Calculated properties

- Si₃N₄ with an amorphous structure, one Kr atom, saddle point at a single cell's diffusion bottleneck, in an Si7N7 ring, centered 1.59 Å from the closest atom of the guest-free glass, closest contact d(Kr–N) = 2.48 Å: r²SCAN+rVV10 (remark: a learned potential made the glass; bonds of the glass change) highest harmonic frequency of the guest (host atoms fixed) 260 cm-1, guest harm. vib. freq. (2nd highest, glass fixed) 130 cm-1